Q: What does GLLB-SC give for CdAgSr2BaS3F3 [P-4m2]?
A: The calculated ΔE_g (smallest vertical gap minus band gap, GLLB-SC) is 0.00 eV.

Q: What does GGA-PBEsol give for PbBiAlTiO6 [P42/m]?
A: The calculated density is 7.19 g/cc and the signed distance to the hull of all other phases (positive above) is 19 meV per atom.

Task: estimate the DD-r²SCANH with spin-orbit coupling result for GaBF4 [P2_13].
Answer: DD-r2SCANH minimum direct gap minus fundamental gap 0.00 eV

Q: What does HSE06 hybrid DFT give for Ag32Cu15Ge2O64P15 [P1]?
A: The calculated band gap is 0.9 eV.

Task: estimate the r2SCAN meta-GGA result for CaSrNaSiO4F [Ima2].
Answer: net magnetic moment μ 0.0 μB per atom

Task: estimate the r2SCAN meta-GGA result for CuSi4P3 [Cm].
Answer: calculated density 3.05 g/cc, signed distance to the hull of all other phases (positive above) 50 meV per atom and cohesive energy 4.25 eV per atom

Task: estimate the r2SCAN meta-GGA result for C15 Laves phase BaPd2 [Fd-3m].
Answer: G-modulus 26 GPa and elastic modulus (E) 71 GPa

Q: What does HSE06 hybrid DFT give for Cu3AsS4 [P-43m]?
A: The calculated band gap is 0.1 eV.
In the lab, Cu3AsS4 (phase not stated) shows a band gap of 1.24 eV (298 K).

Task: estimate the r²SCAN+rVV10 (on a learned potential's structures, which DFT didn't relax again where its forces were small, with any size correction from that potential's own relaxations) result for NdAgCl4 [P4/nbm].
Answer: diffusion barrier of chlorine vacancies along the easiest route 0.20 eV

Q: What does r2SCAN meta-GGA give for the (0001) surface of HfTa2ZnC2 [P63/mmc]?
A: The specific surface energy is 1.9 J m-2.

Task: estimate the r²SCAN+rVV10 result for a (100)-oriented surface of Cd5S5HCl [Pmn2_1].
Answer: ionization potential (semilocal DFT) 6.34 eV and semilocal electron affinity χ = E_vac − E_C 4.53 eV

Q: What does HSE06 with spin-orbit coupling give for AgZn2GaTe4 [I-42m]?
A: The calculated band gap is 1.4 eV.

Task: estimate the r2SCAN meta-GGA result for YB3F12 [P6_3/m].
Answer: G-modulus 17 GPa and elastic modulus (E) 42 GPa

Task: estimate the r2SCAN meta-GGA result for CdLi2GeO4 [I-42m] (face: (0 0 1)).
Answer: contribution of {001} to the surface area of the equilibrium crystal shape (ECS) 15 %

Task: estimate the HSE06 hybrid DFT result for Cd3MgS4 [Cmcm].
Answer: calculated band gap 2.8 eV

Q: What does GGA-PBEsol give for a (311)-oriented surface of η-phase (Ni2Nb3Si) (spin-restricted)?
A: The specific surface energy is 2.7 J m-2.